Computed values

## cobalt [Fd-3m, #227], substitutional Rh dopant (16-fold site), 1/24 substitution
GGA-PBEsol results
density of states within about 0.4 eV of the Fermi level: 1.221 states/eV per atom
spin polarisation near the Fermi level: -65.39 %
net spin moment of the cell: 40.24 μB
largest spin moment on one atom: 1.787 μB

## hcp silver [P6₃/mmc, #194], (11-20) surface plane, 5.9 Å slab
GGA-PBE results
surface energy: 0.89 J/m2
experimental value: Ag (Fm-3m): mean surface energy = 1.14 J/m² (crystal-vapour)

## Au₂In₃Sb [R3m, #160], Zn substitutional on Au (next to 5 In and 3 Sb), 1/8 substitution
GGA-PBEsol results
density of states within about 0.4 eV of the Fermi level: 0.358 states/eV per atom

## lautite (CuAsS) [Pnma, #62], (010) surface plane, 5.7 Å slab
MACE-MPA-0 (machine-learned potential) results
surface energy: 0.34 J/m2

## InSc2N3 [P3m1], (11-20) surface, 5.2 Å film
LDA results
theoretical smallest direct gap: 1.011 eV

## ordered PbSe₀.₅Te₀.₅ [P-1, #2], neutral Pb-on-Te antisite defect (site 2 of 2), relative to the pure elements, supercell of 24 atoms
optB88-vdW results
remark: doubtful: it includes the strain energy of another functional's geometry
defect formation energy: 2.20 eV

## Nb₅SbO₆ [I4/mmm, #139]
MACE-MPA-0 (machine-learned potential) results
energy of formation: -1.80 eV/atom

## MgZnTe2 [R3m], (11-20) surface, 8.8 Å film
r²SCAN results
mean distance to the nearest neighbour: 2.647 Å
distance between the film's outermost nuclei: 7.326 Å
shortest distance between two atoms: 2.585 Å